Calculated properties

Compound  Symmetry  Theory  Result
AgMg₂AlTe₄  I4̄2m  HSE06+D3  formation energy from the elements -0.67 eV/atom
Mo₆GaGe (211)  Pm3̄  r²SCAN  E_vac − E_F 4.23 eV